DFT results

At the r2SCAN meta-GGA level, ZrTiMoCu (F-43m) shows an electrons per atom (filled shells, Zr 4d) of 3.2, a band centre from the Fermi level (filled shells, Zr 4d) of -2.23 eV, an electrons per atom (filled shells, Ti 3d) of 2.8, a band centre from the Fermi level (filled shells, Ti 3d) of -1.64 eV, an electrons per atom (filled shells, Mo 4d) of 5.7 and a band centre from the Fermi level (filled shells, Mo 4d) of -1.68 eV.
At the r2SCAN meta-GGA level, WFeRu2 (P4/mmm) shows an electrons per atom (filled shells, W 5d) of 4.8, a band centre from the Fermi level (filled shells, W 5d) of -3.47 eV, an electrons per atom (filled shells, Fe 3d) of 6.6, a band centre from the Fermi level (filled shells, Fe 3d) of -2.86 eV, an electrons per atom (filled shells, Ru 4d) of 7.3 and a band centre from the Fermi level (filled shells, Ru 4d) of -3.01 eV.
According to r2SCAN meta-GGA, SrZn2GaSi (Imm2) has an electrons per atom (filled shells, Zn 3d) of 10, a band centre from the Fermi level (filled shells, Zn 3d) of -7.67 eV, an electrons per atom (filled shells, Ga 4s) of 1.4, a band centre from the Fermi level (filled shells, Ga 4s) of -6.58 eV, an electrons per atom (filled shells, Ga 4p) of 2.8 and a band centre from the Fermi level (filled shells, Ga 4p) of -3.48 eV.
At the r2SCAN meta-GGA level, Cs2LaU3O12 (R-3m) shows an electrons per atom (filled shells, U 6d) of 1.7, a band centre from the Fermi level (filled shells, U 6d) of -3.08 eV, an electrons per atom (filled shells, U 5f) of 2.5, a band centre from the Fermi level (filled shells, U 5f) of -1.78 eV, an electrons per atom (filled shells, O 2p) of 4.5 and a band centre from the Fermi level (filled shells, O 2p) of -1.98 eV.